r2SCAN predicts that oxygen vacancy with 2 incorporated hydrogen atoms near the interface of monoclinic HfO$_2$(001) on amorphous SiO$_2$ (at a depth of 0.5 Å in monoclinic HfO$_2$ from interface 2) (remark: one site in one model; includes a wider rearrangement of the stack; the passivant doesn't stay bonded at the defect; a nearby site is lower; a lower state of another sort isn't counted; not checked against measurements) has a binding energy (positive if bound) relative to 2 free H atoms (Fermi level at the VBM of monoclinic HfO2) of 8.76 eV.

DD-PBE0 gives one N atom replacing one O atom in amorphous In-Ga-Zn oxide (In:Ga:Zn atomic ratio 1:2:1) (O site with bonds of 1.88 Å to Ga, 2.03 and 2.12 Å to Zn and 2.32 Å to In before substitution) (remark: a learned potential made the glass; not checked against measurements, and a related check on crystals missed; a single hole may be bound too weakly; one site in one model) a correlation energy U of -0.41 eV.

rev-vdW-DF2 predicts that one Ta atom filling a monovacancy 4.2 Å beneath the Ru(0001) surface (remark: this method missed its lab check on pure metals) has a substitutional formation energy E$_{form}$ (Ta supplied by solid tantalum, Ru removed to solid ruthenium) of -0.63 eV.

r²SCAN with spin–orbit coupling predicts that beta-MoGe2 in I4/mmm (r2SCAN structure) has a ρλ along the a axis at constant λ of 66.0 ×10⁻¹⁶ Ω m², a ρ₀λ product along c (constant mean free path approximation) of 43.4 ×10⁻¹⁶ Ω m² and a product of bulk resistivity and electron mean free path ρ$_{0λ}$ (constant λ, conductivity averaged over directions) of 56.2 ×10⁻¹⁶ Ω m².

transition-state theory on r²SCAN+rVV10 gives the reaction Cl* + H* → HCl(g) (recombinative desorption) at the two atoms of one dimer (Si-Cl and Si-H) on otherwise Cl-passivated Si(001)-2×1 surface (2.36 nm² supercell) (remark: this method missed its lab check on barriers; the products lie above the transition state; the saddle may be that of another motion) a log10(k/s⁻¹) at 400 °C of -5.4, a log10(k/s⁻¹) at 600 °C of -0.9, a log10(k/s⁻¹) at 800 °C of 1.9 and a log10(k/s⁻¹) at 1000 °C of 3.8.

scalar-relativistic PBE0 predicts that a free pair of neutral oxygen and magnesium atoms (b = 0 trajectory on the lowest electronic state found, as a function of relative translational energy) (remark: not checked against measurements) has a r$_{min}$(E = 1 eV) of 1.365 Å, a r$_{min}$(E = 3 eV) of 1.296 Å, a r$_{min}$(E = 10 eV) of 1.155 Å, a r$_{min}$(E = 30 eV) of 0.958 Å, a r$_{min}$(E = 100 eV) of 0.673 Å and a r$_{min}$(E = 300 eV) of 0.476 Å.

ωB97X-D3(BJ) predicts that gaseous TiH3(SH)⁻ (doublet, anion of: trihydrido(sulfanyl)titanium) has a central atom–ligand distance d(Ti–H) of 1.791 Å, a Ti–S distance of 2.390 Å, a minimum H-Ti-H angle of 105 degrees, a largest ∠H–Ti–H of 114 degrees, a min ∠H-Ti-S of 108 degrees and a largest H–Ti–S bond angle of 115 degrees.

rev-vdW-DF2//r²SCAN+rVV10 gives the reaction PH3(g) → PH2* + H* (dissociative adsorption; PH2 goes to the Si atom and H to the C atom) at two bonded surface atoms (bare Si and bare C) on otherwise hydrogen-covered 4H-SiC(11$\bar{2}$0) (1.07 nm² supercell) (remark: not checked against measurements) an adsorption energy before reaction (negative if bound) of -0.80 eV and a reaction energy relative to the separated reactants of -2.88 eV.

rev-vdW-DF2 gives SiF$_2$I* → SiFI* + F* on the Ni/Si-terminated NiSi(010) surface (lattice parameters b < a < c) (remark: not checked against measurements) a ΔE$_{rxn}$ (species adsorbed separately) of -0.63 eV.

r²SCAN+rVV10 gives a Si atom (in C5H13O2Si; bonded to 2 O and C, and to O of the surface) of the adsorbed product of the step O-H* + Si(nPr)(OMe)3 → O-Si(nPr)(OMe)2* + MeOH on amorphous SiO$_2$ with 4.1 OH groups/nm² (surface coverage 0.69 nm⁻²) (remark: one small patch, and a learned potential made the glass; the surface is metastable, as it has a lower form; the product may have lower forms) a d(Si–O) of 1.64 Å, a d(Si–C) of 1.84 Å, a Si(adsorbate)-O(surface) bond distance of 1.62 Å and a vertical distance above the highest heavy atom of the adsorbate-free surface of 0.8 Å.

r²SCAN+rVV10 predicts that the reaction [S]* + Si2Cl6 → Cl* + [S]Si(SiCl3)Cl2* at a full inhibitor layer of butanethiol (bound by BuSH → C4H9* + S* + ½ H2; 2.7 per nm²) on bare W(110) slab (surface cell area 1.48 nm²) (remark: not checked against measurements; an unconfirmed saddle) has an E$_{TS}$ − E(separated reactants) of 0.51 eV and a reaction barrier from the adsorbed state of 1.17 eV.

r²SCAN+rVV10 gives Hf$_{0.5}$Zr$_{0.5}$O$_2$:Ca (Pca2₁, 3.12% cation-site substitution, 1.56% of O sites vacant for charge balance) ((111) film, -2% epitaxial strain, one Zr$_{16}$Hf$_{15}$CaO$_{63}$ SQS supercell) an average AIM (Bader) charge of Ca of 1.58 e, an average AIM (Bader) charge of Hf of 2.72 e, an average AIM (Bader) charge of Zr of 2.68 e and an average AIM (Bader) charge of O of -1.35 e.

transition-state theory on optB88-vdW//r²SCAN+rVV10 predicts that the reaction O-H* + WCl5 → O-WCl4* + HCl on Cu$_2$O(100) with a bridging OH density of 5.6 nm⁻², as a model of the native oxide on Cu (1.43 nm² supercell, gas pressure 10 Pa) (remark: r2SCAN+rVV10 missed its lab check on sticking probabilities; a lower, reacted state exists; an electron probably moves on adsorption; includes a rearrangement of the surface; with estimated vibrations) has an Arrhenius activation energy of the surface reaction starting from the adsorbed state at 250 °C of 0.28 eV and a decadic logarithm of the rate coefficient in s⁻¹ for reaction out of the adsorbed state at 250 °C of 10.7.

r2SCAN predicts that Cl on the Ni site at the Σ11 (113)[1$\bar{1}$0] symmetric tilt grain boundary in fluorite NiSi$_2$ (area per solute atom of 0.72 nm²) (remark: not checked against measurements) has a Δ(2γ_int) per solute atom in the Rice-Wang model, solute at its most stable site on either fracture surface (negative = embrittling) of -3.58 eV, a solute-induced change in work of separation, with the solute at its most stable site on either fracture surface of -0.79 J m-2 and an E$_{seg}$^FS (substitutional in bulk NiSi$_2$ → lowest-energy site on either fracture surface, negative = bound) of -6.19 eV.

PBEsol on rescaled r²SCAN geometries predicts that a freestanding 1.24 nm (111) film of copper in Fm$\bar{3}$m (6-atomic-layer slab, ordered O adsorption on the top side at a coverage of 9 × 10¹⁴ atoms/cm², conduction along [10$\bar{1}$] at 300 K) (remark: not checked against measurements; functionals differ widely on its moments) has a conductance per unit width in the ballistic limit of 11.8 G₀/nm, a ballistic conductance normalised to cross-sectional area of 0.738 ×10¹⁵ S/m², a conductance per unit cross section relative to bulk in the ballistic limit of 0.624, a CRTA conductivity divided by the bulk value at identical τ of 0.414 and a ballistic conductance ratio G/G$_{clean}$ (same crystallographic direction) of 0.606.

r²SCAN+rVV10 gives polar Pca2₁ HfO$_2$ with cation-site fractions of 6.25% In and 6.25% Nb (zero external stress, single Hf$_{28}$In$_2$Nb$_2$O$_{64}$ SQS cell, concerted ferroelectric switching by O migration across the cation layers via Pbcm) a saddle-point volume per cation site of 32.32 Å^3 and a calculated bandgap (at the transition state) of 3.75 eV.

r²SCAN-D4//ωB97X-D3(BJ) predicts that ion-pair production in the gas phase (e + RhH(PF$_3$)$_4$ → RhH(PF$_3$)$_3$⁺ + PF$_3$⁻ + e) (remark: not checked against measurements) has a thermochemical threshold at 0 K of 10.01 eV.

r²SCAN+rVV10//rev-vdW-DF2 predicts that CH$_3$NH(a) → CH$_3$N(a) + H(a) on Al$_3$Sc(111)-Al/Sc (remark: not checked against measurements) has a ΔE$_{rxn}$ (species adsorbed separately) of -0.78 eV.

r²SCAN ΔSCF on r²SCAN+rVV10 geometries predicts that a Ga atom (in C4H10Ga; bonded to 2 C, and to 2 O of the surface) of reacted GaEt3 (split into C4H10Ga (on O) and C2H5 (on Ga)) on bare amorphous InGaZnO$_4$ substrate (surface coverage 0.86 nm⁻²) (remark: its lab check passed, but had no case like this; one small patch, and a learned potential made the glass; its calibration, in a metal, may not carry over; other products may be lower) has an E$_B$(Ga 2p3/2) (adsorbate-free surface E$_{vac}$ = 0, calibrated to one experimental line) of 1122.16 eV.

HSE06 (partly with r²SCAN force constants) + T-matrix and Boltzmann transport gives As on the Si site (As$_{\mathrm{Si}}$) in β-trisilicon tetranitride (+1 charge state, 1 × 10²⁰ defects per cm³, excluding phonon scattering by free carriers) (remark: the same calculation in r2SCAN missed its lab check on dopants that give free carriers; the defect's scattering is probably a little low; this method makes the pure crystal's conductivity far too high) an avg. phonon-defect scattering rate (ΔIFC only, f = 2 THz) of 0.020 ns⁻¹, an avg. phonon-defect scattering rate (ΔIFC only, f = 3 THz) of 0.34 ns⁻¹, an avg. phonon-defect scattering rate (ΔIFC only, f = 4 THz) of 0.36 ns⁻¹, an avg. phonon-defect scattering rate (ΔIFC only, f = 6 THz) of 1.4 ns⁻¹, an avg. phonon-defect scattering rate (ΔIFC only, f = 8 THz) of 8.6 ns⁻¹ and an avg. phonon-defect scattering rate (ΔIFC only, f = 12 THz) of 32 ns⁻¹.

scalar-relativistic r²SCAN predicts that a free pair of neutral carbon and thallium atoms (lowest-lying state found, unrestricted orbitals) has a ⟨S²⟩(R = 0.2 Å) of 0.75, a ⟨S²⟩(R = 0.25 Å) of 0.75, a ⟨S²⟩(R = 0.3 Å) of 0.76, a ⟨S²⟩(R = 0.35 Å) of 0.76, a ⟨S²⟩(R = 0.4 Å) of 0.75 and a ⟨S²⟩(R = 0.45 Å) of 0.75.

r2SCAN gives (O$_2$)_i in amorphous In–Ga–Zn–O (In:Ga:Zn = 5:1:6) (at a site beside a void where it rests at charge 0 as a triplet O2 molecule, with O bonded to Zn at 2.33 Å, and O bonded to In at 2.56 Å, Fermi level at the conduction band minimum, against O2 gas) (remark: a learned potential made the glass; not checked against measurements, and a related check on crystals missed; without dispersion; one site in one model; includes a lasting rearrangement of the glass) a formation energy in charge state -1 of 0.48 eV.

HISS predicts that Ti on Hf's site in monoclinic HfO2 in P21/c (net spin 1 μB at charge +1 and 0 μB at charge 0) (remark: such values missed their lab check) has a photon energy of vertical emission on electron capture at charge +1, if radiative of 4.23 eV.

r2SCAN gives a Zn atom (bonded to 4 O at 1.93 to 2.12 Å) in amorphous gallium zinc oxide with an atomic Ga:Zn ratio of 1:2 (pristine structure from quench run 1) (remark: such values missed their lab check; a learned potential made the glass) a C_Q(⁶⁷Zn) of 19.5 MHz and a η (EFG) of 0.71.